Computed values

Formula	System	Functional	Remark	Net Ru growth per cycle (300 °C) [atoms/nm²]
thermal ALD growth of Ru on Ru(0001) with Ru(C6H6)(η⁴-TMM) in the first half-cycle and HCOOH in the second	doses: 10 Pa for 2 s then 100 Pa for 10 s, with 5 s purges, tmm: trimethylenemethane	a mean-field microkinetic model on rev-vdW-DF2 (worse than guessing on published processes)	this model missed its lab check; the model has no sink for the precursor's carbon, so any that stays limits growth; self-limited growth, with solid C favoured	0.20